YCu3(OH)6Cl3 (P-3m1) was studied in r2SCAN+U, where its ΔEf equals -1.4 eV atom⁻¹. Ca2BiPtO6 (P21/c) was studied in r²SCAN, where its intraband plasma frequency equals 0.45 eV, its vF,rms equals 1.38 ×10⁵ m/s, its ρ·λ equals 361 ×10⁻¹⁶ Ω m², its lowest plasma frequency ωp equals 0.37 eV, its largest intraband plasma frequency equals 0.50 eV and its ρλ product along the best axis equals 293 ×10⁻¹⁶ Ω m². Within r²SCAN, Ba3Ca2Mg7 (R-3m) is found to have a principal component of the electric field gradient at the calcium site of -0.98 ×10²¹ V/m², an EFG asymmetry parameter η at the Ca site of 0.00, a Ca quadrupolar coupling magnitude of 0.965 MHz and a highest Ca NQR frequency of 0.207 MHz. Li2S2O6·2H2O (Pnma) was studied in r2SCAN + SOC, where its valence-band spin splitting equals 0.00 meV, its α (VB spin splitting) equals 0.00 eV Å, its spin splitting of the conduction band equals 0.00 meV and its conduction-band spin-splitting constant α equals 0.00 eV Å.